At the optB88-vdW level, tetragonal PbSnTi$_{2}$O$_{6}$ (lead tin titanium oxide) [P4/mmm] shows a direction-averaged hole mass m$_{h}$ (harmonic mean) of 0.414 m0.